Computed values

| compound | case | method | remark | reactive adsorption energy relative to the gas-phase molecule (negative = exothermic) [eV] |
|---|---|---|---|---|
| AlMe2(OiPr) adsorbed on bare Si(100), with buckled dimers (p(2×2)) | coverage 0.85 per nm², reacted: split into AlC4H10O (on Si) and CH3 (on Si), 1 Al-C bond opened | HSE06-D3//r2SCAN+rVV10 | the same calculation in r2SCAN+rVV10 missed its lab check; counts from the monomer, though the vapour can be largely dimers; other products may be lower | -3.70 |
| H2 on clean Pt(111) | coverage 0.94 per nm², reacted: split into 2 × H (on Pt), 1 H-H bond opened | rev-vdW-DF2 | the same calculation in r2SCAN+rVV10 missed its lab check; other products may be lower | -0.90 |
| Hf(OMe)4 adsorbed on amorphous SiO2 with 2.1 OSiMe3 and 2.1 OH per nm² | coverage 0.69 per nm², reacted: HfC4H13O4 (with H from the surface, on O) | r2SCAN+rVV10 | not checked against measurements; one small patch, and a learned potential made the glass; counts from the monomer, though the vapour can be largely dimers; the surface is metastable, as it has a lower form; other products may be lower | -1.61 |
| atomic N adsorbed on Ge(100)-(2×1), with one H on each dimer atom | coverage 0.78 per nm², reacted: NH (with H from the surface, on Ge) | RPBE-D3//r2SCAN+rVV10 | not checked against measurements; other products may be lower | -3.90 |
| trimethyl(pyrrolidino)silane adsorbed on bare Co(0001) | coverage 0.68 per nm², reacted: split into SiC6H14N (on Co) and CH3 (on Co), 1 Si-C bond opened | rev-vdW-DF2 | the same calculation in r2SCAN+rVV10 missed its lab check; other products may be lower | -1.54 |
| As(OEt)3 adsorbed on bare Cu(111) | coverage 0.67 per nm², reacted: split into C4H10AsO2 (on Cu) and C2H5O (on Cu), 1 As-O bond opened | rev-vdW-DF2 | the same calculation in r2SCAN+rVV10 missed its lab check; other products may be lower | -1.32 |
| Ga(NMe2)3 adsorbed on bare β-Ga2O3(010) | coverage 0.73 per nm², reacted: split into GaC4H12N2 (on Ga and O) and C2H6N (on Ga), 1 Ga-N bond opened | HSE06-D3//r2SCAN+rVV10 | not checked against measurements; counts from the monomer, though the vapour can be largely dimers; the surface is metastable, as it has a lower form; other products may be lower | -5.07 |
| CF2 on hydroxyl-covered wurtzite ZnO (10-10) with μ1-OH, bridging OH and H2O densities of 3.0, 3.0 and 3.0 nm⁻², respectively | coverage 0.75 per nm², reacted: CHF2 (with H from the surface, on O) | RPBE-D3//r2SCAN+rVV10 | not checked against measurements; other products may be lower | -2.73 |
| (3-dimethylaminopropyl)dimethylindium adsorbed on fluorinated bixbyite In2O3(111), with 10.1 F per nm² | coverage 0.56 per nm², reacted: split into InC2H6 (on F and O) and C5H12N (on O), 1 In-C and 1 In-N bonds opened | r2SCAN+rVV10 | not checked against measurements; electrons probably enter the slab's conduction band, so it's sensitive to the cell and method; one of several forms of this termination; other products may be lower | -2.02 |
| trisilylamine adsorbed on Si0.5Ge0.5(100)-(2×1), with one Cl on each dimer atom | coverage 0.82 per nm², reacted: split into Si3NH8Cl (with Cl from the surface, unbound) and H (on Ge), 1 Si-H bond opened | ωB97M-V//r2SCAN+rVV10 | not checked against measurements; one random arrangement of the alloy; other products may be lower | -0.92 |
| CF2/H:4H-SiC(0001), with each top-layer Si bonded to a single H | coverage 1.02 per nm², reacted: CHF2 (with H from the surface, on Si) | ωB97M-V//r2SCAN+rVV10 | not checked against measurements; other products may be lower | -2.36 |
| SiCl4 adsorbed on hydroxylated monoclinic HfO2(-111), with 2.3 terminal OH and 2.3 bridging OH per nm² | coverage 0.76 per nm², reacted: split into SiCl3 (on Hf and O) and Cl (on Hf), 1 Si-Cl bond opened | rev-vdW-DF2//r2SCAN+rVV10 | not checked against measurements; other products may be lower | -2.24 |
| H2O precursor or reactant on an unpassivated monoclinic ZrO2(001) surface | coverage 0.93 per nm², reacted: split into OH (on Zr) and H (on O), 1 O-H bond opened | HSE06-D3//r2SCAN+rVV10 | the surface is metastable, as it has a lower form; other products may be lower | -2.57 |
| PhSH adsorbed on bare β-Mo2N(001) | coverage 0.69 per nm², reacted: split into C6H5S (on Mo) and H (on Mo), 1 S-H bond opened | r2SCAN+rVV10 | this method missed its lab check; the surface is metastable, as it has a lower form; other products may be lower | -4.50 |
| MoF6 on amorphous InGaZnO4 with 6.9 OH/nm² | coverage 0.86 per nm², reacted: MoOF6 (with O from the surface, on In and Zn) | HSE06-D3//r2SCAN+rVV10 | not checked against measurements; one small patch, and a learned potential made the glass; the surface is metastable, as it has a lower form; other products may be lower | -2.40 |
| AlMe2Cl adsorbed on GaN(0001), with three Cl for every four top Ga atoms | coverage 0.95 per nm², reacted: split into AlCH3Cl2 (with Cl from the surface, unbound) and CH3 (on Ga), 1 Al-C bond opened | r2SCAN+rVV10 | not checked against measurements; the slab has an unscreened polarization field; counts from the monomer, though the vapour can be largely dimers; other products may be lower | -0.90 |